Q: What does r²SCAN+rVV10 give for MgGeO2(OH)2 [P21]?
A: The shear modulus is 110 GPa and the Young's modulus is 266 GPa.

Q: What does r²SCAN+U+rVV10 give for epsilon-iron(III) oxide?
A: The shear modulus is 66 GPa and the Young's modulus is 177 GPa.
Measurements on Fe2O3 (R-3c) find a shear modulus of 91 GPa. Measurements on Fe2O3 (hematite, R-3c) find a Young's modulus of 200 GPa (approximate).

Q: What does DFT (r2SCAN) give for tetragonal Fe6YCa2As6 [I4/mmm, tetragonal]?
A: The shear modulus is 24 GPa and the Young's modulus is 66 GPa.

Q: What does DFT (r2SCAN) give for tetragonal tungsten disilicide [I4/mmm, tetragonal]?
A: The shear modulus is 208.2 GPa and the Young's modulus is 482 GPa.
Experiment gives it a shear modulus of 204 GPa and a Young's modulus of 468 GPa.